DFT results

Formula & Space group & Case & Theory & Remark & Result \\
\hline
Sc4Al3N7 & Cm, no. 8 & - & DFT-PBEsol & - & volume per atom 10 Å³ per atom \\
Mn5FeSn2 & Amm2, no. 38 & uniaxially strained by -1% along [010] & PET-OMat-S (machine-learned potential) & - & elastic strain energy 0.941 meV atom⁻¹; uniaxial normal stress (compression negative) -2.237 GPa \\
HfZrO4 & Pc & at 2.5 GPa & DFT-PBE & - & hole conductivity effective mass (directional harmonic mean) 2.366 mₑ \\
In2Ga2Se3Te & Fmm2, no. 42 & - & vdW-DF-C09 & - & volume per atom 26 Å³ per atom \\
Mg4NSbCl2 & I-4m2, no. 119 & - & PET-OMAD-S (machine-learned potential) & - & lowest zone-center optical phonon frequency (negative if imaginary) -213.0 1/cm \\
Sn3Ge & C2/m, no. 12 & +1.5% axial strain along [100] at fixed cross-section & SevenNet-0 (machine-learned potential) & doubtful: it relaxed to a cell whose proportions differ from the given one's by over 8% & elastic strain energy 1.643 meV atom⁻¹; uniaxial normal stress (compression negative) 1.270 GPa \\
Sn3STe2 & I4/mmm, no. 139 & using the Ge3STe2 cell parameters & DFT-PBE & - & near-Fermi-level density of states (DOS, window half-width ≈ 0.2 eV) 0.184 states/eV per atom \\
Nb2WMoS8 & Pmm2, no. 25 & (010) in-plane biaxial strain of +1% & DFT-r2SCAN & - & near-Fermi-level density of states (DOS, window half-width ≈ 0.4 eV) 0.392 states/eV per atom \\
ScBiFe2O6 & R3, no. 146 & - & PET-OMat-S (machine-learned potential) & - & K0 137 GPa \\
WMoO6 & P4mm, no. 99 & - & MACE-MPA-0 (machine-learned potential) & - & lowest zone-center optical phonon frequency (negative if imaginary) -108.8 1/cm \\
wurtzite cadmium(II) selenide & - & (0001) in-plane biaxial strain of -2.4% & DFT-r2SCAN & without LO-TO splitting & highest-frequency Γ mode without LO–TO splitting 190 1/cm \\
CdHgCl4 & - & 2D sheet & DFT-HSE06 & - & calculated minimum direct band gap 3.953 eV \\